* PtHfSr₂O₆ [C2/m]: r2SCAN+D3(BJ)-ATM ε_s 17.7
* SrGeP₂O₈ [C2/m], +1% strain applied along the [010] axis: r2SCAN ε_s 11.2
* Ba2InO3Br [P4/nmm], -2% biaxial strain in the (001) plane: r2SCAN ε_s 15.9
* YIn5O9 [Cm]: r2SCAN ε_s 20.1